DFT results

According to DFT (r2SCAN), a (121)-oriented surface of Ho2Rh3Ge5 in Ibam, #72 has an E_vac − EF of 3.53 eV.

At the DFT (r2SCAN) level, Cs2BeO2 in I4/mmm, #139 shows a computed direct gap Eg^dir of 3.45 eV.